formula, system, theory, remark, harmonic frequency ω [cm^-1]
Q³ α-cristobalite SiO2(101) surface (4.9 SiOH nm⁻²), "band of the bend of CH bonded to two O (the lower in wavenumber of 2 such; one mode per cell) at the reacting site after the step O-HfCl3* + HCOOH → O-HfCl2(O2CH)* + HCl (earlier: HfCl4 binds at O-H and loses Cl as HCl), simulation cell of 1.6 nm²", rev-vdW-DF2, such values missed their lab check in r2SCAN+rVV10; the product may have lower forms, 1014